First-principles data

Cd₄S₃Se [C2/m, No. 12], -1.5% (001) biaxial strain by LDA (VWN) => DOS within ~0.2 eV of EF 0.107 states/eV per atom
W4S3Se4Te [P3m1], at 1 GPa by HSE06@PBE => theoretical direct gap Eg,dir 1.197 eV
AgMn₃F₇ [Imma, No. 74] by PBE+U => lattice parameter along the a axis 7.426 Å, b 11.00 Å, length of lattice vector c 7.684 Å
TiWCo₄ [F-43m, No. 216], +2.25% (111) biaxial strain by DFT (PBE) => atomic volume 12 A^3/atom
Ag₂ClBr [Imma, No. 74], +3.6% (001) biaxial strain by DFT (PBE) => lattice parameter along the a axis 8.396 Å, b 11.88 Å, length of lattice vector c 7.714 Å, density ρ 5.715 g/cm3, average nearest-neighbour interatomic distance 2.839 Å, smallest first-neighbour distance of silver 2.805 Å
Li₄Cl₃Br [Cmmm, No. 65] by r2SCAN meta-GGA => orientationally averaged effective hole mass (harmonic average) 0.928 m₀
GaVSe₄ [Cmmm, No. 65] by DFT-LDA (remark: doubtful: it includes the strain energy of another functional's geometry) => ΔHf -0.3 eV/atom
YAlN2 [P4/mmm] by MACE-MPA-0 (machine-learned potential) => Hill shear modulus 111.4 GPa, aggregate Young's modulus Y (VRH) 273.9 GPa, single-crystal elastic constant C11 343.3 GPa, single-crystal elastic constant C12 68.70 GPa, single-crystal elastic constant C13 101.6 GPa, single-crystal elastic constant C33 287.6 GPa
NaGaSeTe [P-6m2, No. 187], at the lattice parameters of InGaSeTe by PBE+D3(BJ) => average nearest-neighbour interatomic distance 2.648 Å, average distance from the Na site to its 4 nearest neighbors 2.906 Å
Zn₂SSe [P3m1, No. 156], -1.5% (0001) biaxial strain by DFT (PBE) => wavenumber of the lowest-lying optical phonon at the Brillouin zone centre (negative if imaginary) 55.95 1/cm, mean electronic dielectric constant ε∞ 6.487
ReO3-type tungstic oxide, under biaxial strain of +1% in the (001) plane, other dimensions fixed by r2SCAN meta-GGA (remark: without LO-TO splitting) => top zone-centre optical mode 578 1/cm
Ag₆AsPO₈ [P23, No. 195] by r2SCAN meta-GGA => lattice parameter along the a axis 6.083 Å, density ρ 6.502 g/cm3, average nearest-neighbour interatomic distance 1.899 Å
Mn3Ta4O12F2 [R-3m] by PBE+U => total magnetic moment per atom 0.7 μB/atom
Ag₂MnSe₂O₈ [C2/c, No. 15] by PBE+U => total magnetic moment per atom 0.0 μB/atom
CaZn₂P₂ [P-3m1, No. 164], -0.75% (11-20) biaxial strain by DFT (PBEsol) (remark: doubtful) => static relative permittivity 19
AlBN₂ [P-6m2, No. 187], at p = 3 GPa by PET-MAD-S 1.6+D3(BJ) (machine-learned potential) => wavenumber of the lowest-lying optical phonon at the Brillouin zone centre (negative if imaginary) -292.1 1/cm